First-principles data

RnF3 (P2_1/c) | r2SCAN+D3(BJ) (remark: doubtful) | m_h* (harmonic average over directions): 3.463 m0
MnSnPAs (I212121) | PBEsol (remark: not the ground state) | average volume per atom: 22.5 Å³/atom
C18H12N4 (P-1), biaxially strained by +3% in the (001) plane, cell otherwise fixed | rVV10 (remark: doubtful) | m_h* (harmonic average over directions): 0.927 m0
SrAl2TiO6 (R32) | r2SCAN | average volume per atom: 10.1 Å³/atom
Hf5Fe4Ge (P4/mmm) | MACE-MPA-0 (machine-learned potential) | average volume per atom: 16.1 Å³/atom
Ni4In3Sn3Sb2 (R3m) | MACE-MPA-0 (machine-learned potential) | average volume per atom: 20.7 Å³/atom
Nb2NiAl3 (R-3m) | PBEsol | electronic density of states near the Fermi level (within about 0.2 eV): 0.628 states/eV per atom | isotropic shear modulus μ (Hill approximation): 112.6 GPa | isotropic Young's modulus in the Voigt–Reuss–Hill (VRH) scheme: 276.3 GPa | C11: 316.5 GPa | C12: 72.17 GPa | C13: 105.8 GPa
ZrTiAs2Se2 (Imm2) | LDA | computed VBM–CBM gap: 0.00 eV